## tetragonal YAlO2S (P4mm, no. 99)
SevenNet-l3i5 (machine-learned potential) results
volume: 14.7 Å³ per atom

## MnFe3N4 (P-43m)
DFT-r2SCAN results
remark: doubtful: two programs disagree under PBEsol
refractive index at 589 nm: 3.044
extinction coefficient at 589 nm: 4.131
extinction coefficient at 193 nm: 1.662

## Mg7Pb (P-6m2)
DFT-r2SCAN results
bulk modulus: 41 GPa

## hexagonal cesium tantalum chloride (CsTaCl3) (P6_3/mmc, no. 194)
PET-OMat-S (machine-learned potential) results
elastic constant C44: 12.55 GPa
Poisson's ratio (Hill average): 0.275
longitudinal speed of sound in a polycrystal: 3.028 km/s
transverse speed of sound in a polycrystal: 1.687 km/s
elastic Debye temperature: 182.4 K

## WNb2S2Te4 (P3m1)
vdW-DF-cx results
calculated band gap: 0.00 eV

## trigonal Sn6GeSi5 (P3m1, no. 156)
DFT (LDA) results
remark: doubtful: it includes the strain energy of another functional's geometry
energy of formation: 0.14 eV per atom

## PtNb2Se6 (C2/m)
r2SCAN+D3(BJ) results
shortest distance from Se to its first shell of neighbours: 2.449 Å
longest distance from Se to its first shell of neighbours: 2.740 Å

## monoclinic tantalum oxide (Ta6O) (C2/m, no. 12), at 9 gigapascals
DFT-r2SCAN results
lattice constant a: 9.289 Å
lattice constant b: 11.13 Å
lattice constant c: 5.051 Å
density: 16.59 g/cm³
mean distance to the nearest neighbour: 2.251 Å
shortest distance from O to its first shell of neighbours: 2.166 Å

## Y2Ru6Al3B (P-6m2)
DFT-r2SCAN results
density: 7.578 g/cm³
mean distance to the nearest neighbour: 2.479 Å
lattice constant a: 5.508 Å
lattice constant c: 7.307 Å
mean distance from the Ru site to its 8 nearest neighbours: 2.589 Å

## NpCuSbO (P4/nmm)
WC results
net moment: 0.82 μB per atom

## InN (P-6m2)
DFT-PBEsol results
calculated band gap: 0.00 eV
measured: InN (P63mc): band gap 0.7 eV (300 K, direct)

## monoclinic intermetallic Cu2Ni3Sn2 (C2/m, no. 12)
SevenNet-l3i5 (machine-learned potential) results
volume: 16.0 Å³ per atom

## monoclinic intermetallic Mn3Pt7 (C2/m, no. 12), non-spin-polarized
DFT-r2SCAN results
lattice constant a: 13.90 Å
lattice constant b: 3.770 Å
lattice constant c: 5.442 Å
density: 18.17 g/cm³
mean distance to the nearest neighbour: 2.566 Å

## ZrPtS4 (P2/m), +0.5% uniaxial strain along [001]
rVV10 results
remark: doubtful
hole mass (harmonic mean over directions): 0.621 m_e

## tetragonal intermetallic Nb2Co2In (P4/mbm, no. 127)
GAM results
lowest optical phonon at the zone centre (negative if imaginary): 111.6 cm⁻¹

## tetragonal intermetallic Fe3Pt12Al (P4/mmm, no. 123), +2.25% biaxial strain parallel to (001), zero out-of-plane strain
DFT-PBEsol results
density of states within about 0.4 eV of the Fermi level: 0.879 states/eV per atom
spin polarisation near the Fermi level: -4.94 %
largest spin moment on one atom: 3.393 μB
energy relative to the unstrained cell: 23.77 meV/atom
mean in-plane stress, positive in tension: 11.00 GPa